La5In3O in Fmmm, #69, germanium at the indium position (Ge_In) (9-fold site), substituted fraction x = 1/12 by r²SCAN (remark: doubtful: the average over energy may be far from the value at the Fermi level itself, and can even change the other way) -> density of states within about 0.4 eV of the Fermi level 0.848 states/eV per atom
Chevrel-phase Mo6SnSe8, neutral molybdenum self-interstitial (Mo_i), 30-atom host supercell by r²SCAN -> largest shift of a host atom 0.576 Å
SnSi6C7 in R3, #146 by PBEsol -> formation energy -0.1 eV per atom
KTe3O6F in R-3, #148, barium at the potassium position (Ba_K), substituted fraction x = 1/4 by r²SCAN -> lattice constant a 9.535 Å, lattice constant c 13.94 Å, mean distance from the doped site to its 7 nearest neighbours 2.820 Å, change in volume per atom 0.289 %
CsKSeF6 in P312, #149, neutral selenium self-interstitial (Se_i), 27-atom host supercell by GW (G0W0@r2SCAN) (remark: doubtful) -> calculated widest gap near the Fermi level 3.767 eV
Cu2CdSnS2Se2 in C2, #5, bromine at the selenium position (Br_Se), substituted fraction x = 1/8 by HSE06 -> calculated gap between filled and empty levels 0.000 eV
Ta3WO6 in R3, #146, titanium at the tantalum position (Ti_Ta) (site 3 of 3), substituted fraction x = 1/12 by r²SCAN -> lattice constant a 4.855 Å, lattice constant c 16.56 Å, mean distance from the doped site to its 6 nearest neighbours 2.045 Å, change in volume per atom 0.123 %
CaGa2As2O7 in R32, neutral O vacancy (2-fold site), 36-atom cell by DD-r2SCANH -> calculated widest gap near the Fermi level 6.503 eV, calculated gap between filled and empty levels 6.503 eV
MgNbPd6 in P4/mmm, #123, titanium at the niobium position (Ti_Nb), substituted fraction x = 1/4 by r²SCAN -> lattice constant a 3.938 Å, lattice constant c 7.820 Å, mean distance from the doped site to its 12 nearest neighbours 2.751 Å, change in volume per atom -0.394 %
Ta2WB2, (100) film, about 12 Å thick (on the ordered crystal's own axes) by PBEsol -> density of states within about 0.2 eV of the Fermi level 0.472 states/eV per atom
Ca2Au2Cu in Immm, (100) surface, 4.2 Å film by PBEsol -> work function 3.4 eV
Be3HgTe4 in P-43m, #215 by LMBJ -> hole mass (harmonic mean over directions) 0.306 m_e
ZrRhPdAl in I-4m2, #119, (100)-oriented surface, 6.2-Å-thick slab by PBEsol -> surface energy 1.9 J/m²
IrCoNi2Al4 in I4mm, #107, (100)-oriented surface, 8.0-Å-thick slab by PBEsol -> density of states within about 0.2 eV of the Fermi level 0.533 states/eV per atom
Cd5S2Se3 in C2, #5, neutral oxygen interstitial defect (O_i), 40-atom supercell, referenced to the pure elements by LDA (remark: doubtful: it includes the strain energy of another functional's geometry) -> formation energy -0.6 eV
Ti2RuNi2Al5 in P4/mmm, #123 by r²SCAN -> volume 14 Å³ per atom
CaIn2PbBr6 in R3, neutral Br vacancy (site 1 of 2), 30-atom cell by r²SCAN -> calculated widest gap near the Fermi level 1.728 eV, calculated gap between filled and empty levels 0.923 eV
dicalcium cuprate (Ca2CuO3) in Immm, #71, aluminum at the copper position (Al_Cu), substituted fraction x = 1/5 by PBEsol -> density of states within about 0.4 eV of the Fermi level 0.154 states/eV per atom
La2Rh2Pd in Immm, #71, (100)-oriented surface, 9.1-Å-thick slab by vdW-DF2 (remark: doubtful: it includes the strain energy of another functional's geometry) -> surface energy 0.9 J/m²
In2Ga2STe3 in R3m, #160, neutral tellurium antisite on the indium site (Te_In) (next to 3 S and 3 Te), 32-atom host supercell by r²SCAN -> density of states within about 0.4 eV of the Fermi level 0.376 states/eV per atom
Sr2ScSbO6, (010)-cut slab, t ≈ 11 Å, outermost O atoms replaced with Se by HISS+SOC -> calculated smallest direct gap 1.855 eV
BaRh2Sb in R-3m, #166, lead at the antimony position (Pb_Sb), substituted fraction x = 1/8 by r2SCAN+rVV10 -> substitution energy 1.2 eV
α-zinc orthovanadate, tin at the vanadium position (Sn_V), substituted fraction x = 1/4 by r²SCAN -> net spin moment of the cell 0.998 μB, largest spin moment on one atom 0.164 μB
Ni7In3 in C2/m, #12, (100)-oriented surface, 19.5-Å-thick slab by r²SCAN -> work function 4.4 eV
ScAuIn5 in P4/mmm, #123, neutral indium vacancy (V_In) (12-fold site), 28-atom supercell, referenced to the pure elements by MACE-MPA-0 (machine-learned potential) (remark: doubtful: it relaxed to a cell whose proportions differ from the given one's by over 8%) -> formation energy 0.6 eV
NaCoF3 in Cmcm, (110) surface, 5.7 Å film by HSE06 (remark: doubtful: two programs disagree under PBEsol) -> calculated band gap 4.4 eV
In5PAs3Sb in C2, #5 by r²SCAN -> lattice constant a 6.159 Å, lattice constant b 30.76 Å, lattice constant c 4.356 Å
Mg4Au3As in R-3m, #166, silver at the gold position (Ag_Au) (14-fold site), substituted fraction x = 1/12 by SOGGA -> density of states within about 0.4 eV of the Fermi level 0.281 states/eV per atom
Pt4ZnAu3 in Fmm2, #42 by PBEsol -> bulk modulus 216 GPa
rhodium(III) bromide (RhBr3) in C2/m, #12, isolated sheet, 3 ML by HISS -> ionization energy 7.7 eV
BaPtAl2 in Cmcm, #63, (001)-oriented surface, 3.7-Å-thick slab by rev-vdW-DF2 -> density of states within about 0.2 eV of the Fermi level 0.820 states/eV per atom
HfNbSn in I4/mmm, #139, (001)-oriented surface, 15.2-Å-thick slab by vdW-DF-cx (remark: doubtful: it includes the strain energy of another functional's geometry) -> surface energy 1.4 J/m²